DFT results

Formula & Symmetry & System & Method & Basal-plane resistivity scaling figure of merit (ρ$_{0λ}$) [10⁻¹⁶ Ω m²] & ρλ along the c-axis [10⁻¹⁶ Ω m²] \\
\hline
Ba2CaAl & P4mm & on the lattice of Sr2CaAl & r²SCAN & 17.82 & 39.02 \\
tetragonal Zr$_{2}$TiCu & P4/mmm & - & r²SCAN & 14.03 & 25.73 \\